{"compound": "corundum-type Ga2O3", "system": "Cu-on-Ga substitution, charge q = 0, 2S = 2, direction-averaged", "method": "PBEsol (partly with r2SCAN force constants) + T-matrix and Boltzmann transport", "remark": "the same calculation in r2SCAN missed its lab check; leaves out scattering by the defect's spin or reorientation", "phononic thermal conductivity at 300 K with 1 × 10¹⁷ defects per cubic centimeter [W/(m K)]": 15.3, "lattice component of the thermal conductivity at 300 K with 1 × 10¹⁸ defects per cm³ [W/(m K)]": 15.2, "κ_L at 300 K with 1 × 10¹⁹ defects/cm³ [W/(m K)]": 15.2, "lattice heat conductivity for 1 × 10²⁰ defects per cubic centimetre at 300 K [W/(m K)]": 15.0, "κ_ph (T = 300 K, n_def = 1 × 10²¹ cm⁻³) [W/(m K)]": 13.5}